Calculated properties

| Compound | Space group | Functional | Result |
|---|---|---|---|
| Al$_{10}$Ru$_2$Yb | Cmcm, No. 63 | r2SCAN | Bader partial charge averaged over Yb sites 1.34 e; Bader partial charge averaged over Ru sites -5.39 e; Bader partial charge averaged over Al sites 0.94 e |
| PRb$_5$Te | P4/mmm, No. 123 | r2SCAN+rVV10 | Bader partial charge averaged over Rb sites 0.70 e; Bader partial charge averaged over P sites -1.98 e; Bader partial charge averaged over Te sites -1.53 e |
| Ba$_3$CuIn | C2/m, No. 12 | r2SCAN | Bader partial charge averaged over Ba sites 0.89 e; Bader partial charge averaged over Cu sites -0.94 e; Bader partial charge averaged over In sites -1.64 e |
| bismuth oxide fluoride | P2$_1$/c, No. 14 | r2SCAN | Bader partial charge averaged over Bi sites 2.07 e; Bader partial charge averaged over O sites -1.25 e; Bader partial charge averaged over F sites -0.81 e |